Computed values

| Formula | Space group | System | Functional | Remark | Result |
|---|---|---|---|---|---|
| rutile GeO2 | P42/mnm | F_O–Sb_Ge center, defect charge of 0 | r²SCAN | - | Bader effective charge of an individual O atom at a distance of 3.2 Å from the defect center -1.30 e; O Bader charge averaged over 2 atoms located 3.3 Å from the center of the defect -1.28 e; Bader effective charge of an individual O atom at a distance of 3.4 Å from the defect center -1.29 e; Bader effective charge of an individual O atom at a distance of 4.3 Å from the defect center -1.30 e |
| hydroxylated rutile SnO2(110) slab, 4.7 terminal OH and 4.7 μ-OH per nm² | - | surface O atom (bonded to H and Sn, and to Ga of the adsorbate; donating an H bond to O; 0.1 Å above the adsorbate-free surface's top heavy atom) beside the adsorbed product of the step O-GaEt2* + H2O → O-GaEt(OH)* + C2H6 (earlier: GaEt3 binds at O-H and loses Et as C2H6), at a coverage of 0.78/nm² | r²SCAN on r²SCAN+rVV10 geometries | the product may have lower forms | Bader effective charge of oxygen in the ground state -1.29 e; final-state Bader charge of O, including the core-hole charge -0.83 e |
| La2O3(0001) (hexagonal, hydroxylated, 10.0 OH/nm²) | - | O atom (in CHO2; bonded to C, and to La of the surface; accepting 3 H bonds from O) of reacted HCOOH (split into CHO2 (on La) and H (on O)), at a coverage of 0.83/nm² | r²SCAN on r²SCAN+rVV10 geometries | one of several forms of this termination; the surface is metastable, as it has a lower form; other products may be lower | Bader effective charge of oxygen in the ground state -1.30 e |
| rutile TiO2 | - | Pt_Ti center, defect charge of 0 | r²SCAN | - | O Bader charge averaged over 6 atoms located 2.0 Å from the center of the defect -1.04 e; Ti Bader charge averaged over 2 atoms located 3.0 Å from the center of the defect 2.34 e; O Bader charge averaged over 4 atoms located 3.5 Å from the center of the defect -1.17 e; O Bader charge averaged over 3 atoms located 3.6 Å from the center of the defect -1.17 e; Ti Bader charge averaged over 2 atoms located 3.6 Å from the center of the defect 2.33 e |
| monoclinic HfO2 (-111) surface after fluorination (18.3 × 10¹⁴ F atoms/cm²) | - | surface O atom (bonded to 3 Hf, and to O of the adsorbate; 3.1 Å below the adsorbate-free surface's top heavy atom) beside adsorbed atomic O, at a coverage of 0.76/nm² | r²SCAN on r²SCAN+rVV10 geometries | the surface is metastable, as it has a lower form; a bond of the surface opens | Bader effective charge of oxygen in the ground state -0.74 e |
| α-Al2O3 | - | Co_i center, defect charge of -1 | r²SCAN | - | Bader effective charge of an individual O atom at a distance of 2.5 Å from the defect center -1.68 e; Bader effective charge of an individual Al atom at a distance of 2.5 Å from the defect center 2.50 e; Bader effective charge of an individual O atom at a distance of 2.6 Å from the defect center -1.67 e; O Bader charge averaged over 2 atoms located 2.8 Å from the center of the defect -1.68 e; Bader effective charge of an individual Al atom at a distance of 2.9 Å from the defect center 2.52 e; Bader effective charge of an individual O atom at a distance of 2.9 Å from the defect center -1.69 e |
| α-cristobalite SiO2(101) surface with 4.9 Si-CH3 groups per nm² | - | O atom (in O4Ru; bonded to Ru, and to Si of the surface) of reacted RuO4 (turned into CH3O4Ru (with CH3 from the slab, on Si)), at a coverage of 0.61/nm² | r²SCAN on r²SCAN+rVV10 geometries | other products may be lower | Bader effective charge of oxygen in the ground state -1.21 e; final-state Bader charge of O, including the core-hole charge -0.76 e; Bader electron gain ΔN of the adsorbate in response to core ionization (overestimates the transferred charge) 0.27 |
| metal-insulator-metal stack (amorphous SiO2, TiN(001) electrodes, O excess of 1.7 atoms/nm²) | - | O atom (bonded to 1 Si at 1.59 Å and 1 Ti at 1.88 Å with an angle of 148°; 3.2 Å from the defect's centre; 2.1 Å into the amorphous SiO2 from the electrode's outer plane) at O on N's site (in the electrode's outer plane) in a stack | r²SCAN | one small model of the interface | Bader atomic charge Q_B(O) in the electronic ground state -1.47 e; number of extra electrons on the core-ionised atom in bands within approximately 1 eV of the Fermi level -0.01 |
| m-ZrO2 | - | Al_Zr–Hf_Zr center, defect charge of -1 | r²SCAN | - | Bader effective charge of an individual O atom at a distance of 4.3 Å from the defect center -1.30 e; Bader effective charge of an individual Zr atom at a distance of 4.6 Å from the defect center 2.65 e; Bader effective charge of an individual Zr atom at a distance of 5.2 Å from the defect center 2.65 e |
| zirconium boride ZrB2 | P6/mmm | O_i center, O at its preferred site, with 2 B in its coordination shell | r²SCAN | - | Bader charge on O -1.74 e; volume of the O atom's Bader basin 8.7 Å3 |
| TiN(111) with a full NH adlayer extending the nitrogen sublattice | - | O atom (bonded to H, and to Ti of the surface) of intact adsorbed OH, at a coverage of 1.08/nm² | r²SCAN on r²SCAN+rVV10 geometries | an idealized termination; a bond of the surface opens | Bader effective charge of oxygen in the ground state -1.24 e; final-state Bader charge of O, including the core-hole charge -0.84 e; Bader electron gain ΔN of the adsorbate in response to core ionization (overestimates the transferred charge) 0.68 |
| Ru(0001) with one hcp-bound O atom per four top-layer Ru atoms (2×2 periodicity) | - | O atom (bonded to C and Si) of intact adsorbed (3-aminopropyl)triethoxysilane, at a coverage of 0.57/nm² | r²SCAN on r²SCAN+rVV10 geometries | - | Bader effective charge of oxygen in the ground state -1.39 e |
| OH/H-terminated Si(100)-(2×1) (one of each per dimer, all OH on the same side of the dimer row) | - | surface O atom (bonded to H and Si, and to Si of the adsorbate; donating an H bond to O; 0.1 Å below the adsorbate-free surface's top heavy atom) beside intact adsorbed SiH2, at a coverage of 0.85/nm² | r²SCAN on r²SCAN+rVV10 geometries | the surface is metastable, as it has a lower form; at best metastable, as a reacted form is lower | Bader effective charge of oxygen in the ground state -1.59 e; final-state Bader charge of O, including the core-hole charge -0.98 e |
| ordered Hf0.5Zr0.5O2 | Pc | Sr_Hf–W_Hf center, polar orthorhombic phase, Hf and Zr in alternate (001) planes, charge 0, atom: O with 1 W at 1.79 Å, 1 Zr at 2.32 Å and 1 Sr at 2.48 Å, 1.8 Å from the defect | r²SCAN | - | ground-state partial charge on oxygen from Bader analysis -1.09 e; O Bader charge variation ΔQ with respect to the perfect lattice 0.23 e |
| C-type Y2O3 | - | Al_Y–Ge_Y center, charge +1, on the Y site with 6 O at 2.28 Å and the Y site with 6 O at 2.25 to 2.33 Å, atom: O with 1 Ge at 1.78 Å and 2 Y at 2.37 to 2.38 Å, 1.8 Å from the defect | r²SCAN | - | ground-state partial charge on oxygen from Bader analysis -1.36 e; O Bader charge variation ΔQ with respect to the perfect lattice 0.11 e |
| amorphous Al2O3 sandwiched between W(110) electrodes with 6.2 additional O atoms/nm² | - | O atom (bonded to 3 Al at 1.73 to 1.82 Å; 2.8 Å from the defect's centre; 3.3 Å into the amorphous Al2O3 from the electrode's outer plane) at N on O's site (1.2 Å outside the electrode's outer plane) in a stack | r²SCAN | one small model of the interface; the stack has a lower, rebuilt form | Bader atomic charge Q_B(O) in the electronic ground state -1.74 e; number of extra electrons on the core-ionised atom in bands within approximately 1 eV of the Fermi level 0.00 |
| (100) surface of Si0.5Ge0.5 with each dimer capped by OH at silicon and H at germanium, the groups alternating sides along the row | - | surface O atom (bonded to Si, and to W of the adsorbate; 0.1 Å below the adsorbate-free surface's top heavy atom) beside the adsorbed product of the step O-H* + WF6 → O-WF5* + HF, at a coverage of 0.82/nm² | r²SCAN on r²SCAN+rVV10 geometries | one random arrangement of the alloy; the product may have lower forms; less sure, as electrons probably drifted into a level that the hole pulls down | final-state Bader charge of O, including the core-hole charge -0.81 e |
| clean β-Ga2O3(010) surface | - | O atom (bonded to H and C; donating an H bond to O) of intact adsorbed acetic acid, at a coverage of 0.73/nm² | r²SCAN on r²SCAN+rVV10 geometries | the surface is metastable, as it has a lower form; at best metastable, as a reacted form is lower; a bond of the surface opens | Bader effective charge of oxygen in the ground state -1.27 e; final-state Bader charge of O, including the core-hole charge -0.73 e; Bader electron gain ΔN of the adsorbate in response to core ionization (overestimates the transferred charge) 0.30 |
| zircon-type HfSiO4 | - | Al_Si–Si_Hf center, defect charge of -1 | r²SCAN | - | Bader effective charge of an individual O atom at a distance of 0.2 Å from the defect center -1.56 e; Bader effective charge of an individual Si atom at a distance of 1.7 Å from the defect center 3.19 e; O Bader charge averaged over 3 atoms located 2.6 Å from the center of the defect -1.59 e; Bader effective charge of an individual Hf atom at a distance of 2.6 Å from the defect center 2.71 e; O Bader charge averaged over 3 atoms located 2.7 Å from the center of the defect -1.45 e; O Bader charge averaged over 2 atoms located 3.0 Å from the center of the defect -1.42 e |
| clean Co(0001) | - | O atom (bonded to C, and to Co of the surface; one of 2 alike) of intact adsorbed tricarbonyl(1,3-cyclohexadiene)ruthenium, at a coverage of 1.19/nm² | r²SCAN on r²SCAN+rVV10 geometries | - | Bader effective charge of oxygen in the ground state -1.15 e; final-state Bader charge of O, including the core-hole charge -0.77 e; Bader electron gain ΔN of the adsorbate in response to core ionization (overestimates the transferred charge) 0.88 |
| bare wurtzite ZnO(10-10) | - | surface O atom (bonded to 3 Zn, and to Ti of the adsorbate; 1.1 Å below the adsorbate-free surface's top heavy atom; one of 3 alike) beside the adsorbed product of the step TiCl3* → TiCl2* + Cl* (earlier: TiCl4 dissociates at its bond to Cl), coverage 0.75 per nm² | r²SCAN on r²SCAN+rVV10 geometries | the product may have lower forms | Bader effective charge of oxygen in the ground state -1.26 e; final-state Bader charge of O, including the core-hole charge -0.81 e; highest minus lowest initial-state O 1s core-level shift (CLS) among like atoms 0.39 eV |
| adsorbate-free In2O3(111) in the bixbyite structure | - | O atom (bonded to Mo, and to In of the surface) of intact adsorbed MoO2Cl2, at a coverage of 0.56/nm² | r²SCAN on r²SCAN+rVV10 geometries | at best metastable, as a reacted form is lower | Bader effective charge of oxygen in the ground state -0.92 e |
| clean β-Si3N4(10-10) surface | - | O atom (bonded to H and C) of intact adsorbed acetic acid, at a coverage of 0.76/nm² | r²SCAN on r²SCAN+rVV10 geometries | at best metastable, as a reacted form is lower; a bond of the surface opens | Bader effective charge of oxygen in the ground state -1.18 e; final-state Bader charge of O, including the core-hole charge -0.70 e; Bader electron gain ΔN of the adsorbate in response to core ionization (overestimates the transferred charge) 0.20 |
| clean MgO(100) | - | surface O atom (bonded to 5 Mg, and to Ga of the adsorbate; 0.2 Å above the adsorbate-free surface's top heavy atom) beside intact adsorbed GaEt3, at a coverage of 0.71/nm² | r²SCAN on r²SCAN+rVV10 geometries | - | Bader effective charge of oxygen in the ground state -1.60 e; final-state Bader charge of O, including the core-hole charge -0.94 e |